First-principles data

Ni3Sn-type Mg$_{0.75}$Cd$_{0.25}$ by GGA-PBE -> a-axis length 6.299 angstrom, c-axis length 5.096 angstrom, volumetric mass density 3.514 g/cm3, average nearest-neighbor distance 3.124 angstrom, shortest interatomic distance 3.124 angstrom [measured: a = 6.31 Å (hP8)]